DFT results

| crystal | system | method | remark | result |
|---|---|---|---|---|
| a-InZnO (In:Zn = 2:1) | In atom (neighbours O at 2.09, 2.10, 2.11, 2.17 and 2.48 Å; H at 1.87 Å; nearest metal Zn at 3.21 Å; 1.87 Å from the defect) at an O vacancy holding two H (charge 0; as two H on metals; the missing O was bonded to 3 In and 1 Zn; nearest metals In at 2.0 Å, In at 2.1 Å, In at 2.4 Å, Zn at 2.7 Å and In at 3.3 Å) | HSE06 ΔSCF on r2SCAN geometries | not checked against measurements; a learned potential made the glass | In 3d BE shift vs. mean In BE of the defect-free film -0.57 eV |
| amorphous In-Ga-Zn-O (In:Ga:Zn = 10:1:1) | In atom (with a share of the trapped electrons; neighbours O at 2.00, 2.17, 2.30 and 2.65 Å; nearest metal In at 2.88 Å; 4.3 Å from the defect) at interstitial H (charge -1; as a hydroxyl; nearest metals In at 2.7 Å, In at 2.8 Å, In at 2.8 Å, In at 3.0 Å and In at 3.0 Å) | HSE06 ΔSCF on r2SCAN geometries | not checked against measurements; a learned potential made the glass; metals trap two of the electrons, and in HSE06 such forms are almost never as stable as charge +1; includes a lasting rearrangement of the glass; without the cell's charged background, about 0.2 eV higher per unit of positive charge | In 3d BE shift vs. mean In BE of the defect-free film -0.06 eV |
| amorphous Al2O3 on amorphous InGaZnO4 | In atom (bonded to 5 O at 2.11 to 2.38 Å; 4.4 Å from the defect's centre; 0.7 Å into the amorphous Al2O3 from the interface) at an O vacancy with added H (charge +3; 3.4 Å into the amorphous Al2O3 from the interface) in a stack | HSE06 ΔSCF | atoms' shifts narrowly missed their lab check; one small model of the interface; includes a wider rearrangement of the stack; atoms move off their sites; the passivant doesn't stay bonded at the defect | change in the same atom's In 3d binding energy on introducing the defect 0.78 eV |
| amorphous In-Ga-Zn-O (In:Ga:Zn = 2:1:3) | In atom (neighbours O at 2.07, 2.12, 2.12 and 2.19 Å; H at 1.77 Å; nearest metal Zn at 2.86 Å; 1.77 Å from the defect) at interstitial H (charge -1; as H on metal; nearest metals In at 1.8 Å, Zn at 2.4 Å, Zn at 2.5 Å, In at 2.8 Å and Zn at 3.0 Å) | LAK ΔSCF on r2SCAN geometries | not checked against measurements; a learned potential made the glass; usually not the lowest form at this charge; without the cell's charged background, about 0.2 eV higher per unit of positive charge | In 3d BE shift vs. mean In BE of the defect-free film -0.35 eV |
| a-InZnO (In:Zn = 5:1) | metal atom (of those within 4 Å) whose 1s level changes most at an O vacancy (charge +2) | r2SCAN ΔSCF | not checked against measurements; a learned potential made the glass; without the cell's charged background, about 0.2 eV higher per unit of positive charge; some sites aren't minima in HSE06; some sites include a lasting rearrangement of the glass | In 3d ⟨ΔE_b⟩ over 28 In sites (zero at the mean In binding energy of the film without defects) 0.31 eV; lowest In 3d binding energy shift among 28 In sites with respect to the In average in the defect-free film -0.13 eV; maximum ΔE_B(In 3d) over 28 In-occupied sites, referenced to the mean for In in the defect-free film 0.75 eV; In 3d XPS binding-energy shift from the element's average in the defect-free film (mean over the 6 sites 4-fold coordinated by O) 0.57 eV; In 3d XPS binding-energy shift from the element's average in the defect-free film (mean over the 18 sites 5-fold coordinated by O) 0.27 eV; In 3d XPS binding-energy shift from the element's average in the defect-free film (mean over the 4 sites 6-fold coordinated by O) 0.11 eV |
| a-InGaO (In:Ga = 1:2) | In atom (with a share of the trapped electrons; neighbours O at 2.12, 2.21, 2.23, 2.34 and 2.41 Å; nearest metal In at 2.78 Å; 2.61 Å from the defect) at interstitial H (charge -1; as a hydroxyl; nearest metals Ga at 2.4 Å, Ga at 2.6 Å, In at 2.6 Å, Ga at 2.7 Å and In at 3.0 Å) | r2SCAN ΔSCF | not checked against measurements; a learned potential made the glass; metals trap two of the electrons, and in HSE06 such forms are almost never as stable as charge +1; without the cell's charged background, about 0.2 eV higher per unit of positive charge | In 3d BE shift vs. mean In BE of the defect-free film -0.28 eV |
| amorphous In-Ga-Zn oxide (In:Ga:Zn = 3:2:1) | In atom (with a share of the trapped electrons; neighbours O at 2.15, 2.24 and 2.32 Å; nearest metal Ga at 2.67 Å; 4.01 Å from the defect) at interstitial H (charge -1; as a hydroxyl; nearest metals Ga at 2.4 Å, In at 2.7 Å, Ga at 2.8 Å, Ga at 3.0 Å and Ga at 3.0 Å) | r2SCAN ΔSCF | not checked against measurements; a learned potential made the glass; metals trap two of the electrons, and in HSE06 such forms are almost never as stable as charge +1; without the cell's charged background, about 0.2 eV higher per unit of positive charge | In 3d BE shift vs. mean In BE of the defect-free film -0.32 eV |
| amorphous In-Zn oxide (In:Zn = 1:2) | In atom (neighbours O at 2.09, 2.17, 2.17, 2.20 and 2.22 Å; nearest metal Zn at 2.93 Å), defect-free, quenched sample 7 | r2SCAN ΔSCF | not checked against measurements; a learned potential made the glass | In 3d BE shift vs. mean In BE of the defect-free film 0.40 eV |